Simulation summary

boron nitride, nanosheet, -0.75% equibiaxial in-plane strain by MACE-MPA-0 (machine-learned potential) -> strain energy per atom 2.574 meV/atom, average in-plane stress (tensile positive) -2.060 N/m
IrPt2 in Immm, +3% (001) biaxial strain, out-of-plane dimension fixed by LDA -> average electron speed at the Fermi level 3.287 10⁵ m/s
Mg2Be2TeSe3 in R3m by PBE0 -> computed smallest direct gap 2.531 eV
carbon in R-3 by PBEsol (remark: without LO-TO splitting) -> top zone-centre optical mode 1253 cm⁻¹ [experimental value: C (diamond, Fd-3m): highest zone-centre phonon 1332 cm⁻¹ (single crystal, T2g, Raman)]
Ti3VC2N2 in Cm, -3.6% biaxial strain parallel to (001) by PET-MAD-S 1.6 (machine-learned potential) -> cell volume per atom 9.1 Å³/atom
In4Al2N5P in P3m1 by MACE-MPA-0 (machine-learned potential) -> formation energy -0.29 eV per atom
Fe2Co3Ag3 in Pmmm by PBE -> formation energy 0.35 eV per atom
HfTiV2Si4 in Pm, [100], [010] shear strain component = +4.5% by PBEsol -> computed band gap 0.00 eV